{"compound": "ordered AlP0.75Sb0.25", "space_group": "R3m", "system": "+2.4% uniaxial strain along [0001]", "method": "r²SCAN", "mean ε_trans [%]": -0.467}
{"compound": "RhIr3", "space_group": "Cmmm", "method": "PBEsol+DMFT", "max. long-lived d moment (PM state) [μ_B]": 0.109, "maximum equal-time d-shell moment [μ_B]": 1.288, "mass enhancement m*/m": 1.047}
{"compound": "TiMoN2", "space_group": "Pmmn", "method": "HSE", "electronic density of states near the Fermi level (within about 0.2 eV) [states/eV per atom]": 0.116}
{"compound": "C1 Ge3 Sn2", "space_group": "Imm2", "method": "HSE", "remark": "without LO-TO splitting", "ω_max(Γ) [cm-1]": 650}